First-principles data

gaseous Pt(MeCp)Me2(NH2), name: amidodimethyl(methylcyclopentadienyl)platinum; ωB97M-V//ωB97X-D3(BJ); weight of N-centered 2p orbitals in the vertical-ionization hole orbital: 54 %; weight of C-centered 2p orbitals in the vertical-ionization hole orbital: 29 %; weight of Pt-centered 5d orbitals in the vertical-ionization hole orbital: 10 %; hole-orbital RMS radius (vertical ionisation): 2.0 Å
gaseous Cu(NH2)(acac), name: (acetylacetonato)(amido)copper; ωB97M-V//ωB97X-D3(BJ) (remark: spin-contaminated); weight of N-centered 2p orbitals in the vertical-ionization hole orbital: 87 %; weight of Cu-centered 3d orbitals in the vertical-ionization hole orbital: 9 %; hole-orbital RMS radius (vertical ionisation): 1.3 Å